First-principles data

Formula; Case; Method; Remark; Result
a free-standing (101) film of 6 cation layers cut from tetragonal (P42/nmc) Hf0.5Zr0.5O2; indexed on a 3.6 × 3.6 × 5.2 Å cell, Hf and Zr in alternate planes, with 2 H2O taken up on each face, doped with 1 Si for Hf per 45 Å² cell, dopants in the outermost cation layer at the face with the higher vacuum level before doping; PBEsol on r2SCAN+rVV10 geometries; not checked against measurements; dissolution energy of SiO2 (α-cristobalite) with formation of monoclinic HfO₂ 0.377 eV per Si
freestanding 6-cation-layer (100) slab cleaved from bulk C2/m β-Ga₂O₃; indexed on a 12.2 × 3.0 × 5.8 Å cell, 2×1 cell, bare, doped with 1 Si for Ga and 1 N for O per 35 Å² cell, dopants in the middle layers; LDA on r2SCAN+rVV10 geometries; not checked against measurements; "solution energy (taking up α-cristobalite and NH3 and giving off β-Ga2O3 and H2O) 2.039 eV per Si; absolute value of the change in the vacuum potential jump on dopant incorporation 0.65 eV"
a free-standing (111) film of 6 cation layers cut from polar orthorhombic (Pca21) HfO2; polar axis c, 1×2 cell, with 2 × (OH⁻ added on the positive face and H⁺ added on the negative face), doped with 1 Si for Hf per 90 Å² cell, dopants in the outermost cation layer at the polarization's positive face; r2SCAN+rVV10; not checked against measurements; dissolution energy of SiO2 (α-cristobalite) with formation of monoclinic HfO₂ 0.502 eV per Si
isolated slab with 6 metal-atom layers built from bulk P21/c ZrO₂ in the (001) orientation; 2×1 cell, bare, doped with 1 Si for Zr per 54 Å² cell, dopants in the middle layers; r2SCAN on r2SCAN+rVV10 geometries; "not checked against measurements; the doped film is only metastable"; "dissolution energy of SiO2 (α-cristobalite) with formation of monoclinic ZrO₂ 1.260 eV per Si; absolute value of the change in the vacuum potential jump on dopant incorporation 0.01 eV"